First-principles data

Within r²SCAN, a Ga atom (bonded to 4 O; 2.87 Å from the defect) at interstitial H (charge +1; as a hydroxyl; nearest metals Ga at 2.6 Å, In at 2.8 Å, Ga at 2.9 Å, Zn at 3.0 Å and Zn at 3.4 Å) in reduced-density amorphous InGaZnO4 (ρ = 4.75 g cm⁻³) (remark: not checked against measurements; a learned potential made the glass; without the cell's charged background, about 0.2 eV higher per unit of positive charge; with the core hole its sign may differ) is found to have an initial-state Ga 1s core-level binding energy shift relative to the Ga average in the defect-free film of 0.19 eV and a change in the atom's initial-state Ga 1s binding energy on introducing the defect of 0.09 eV.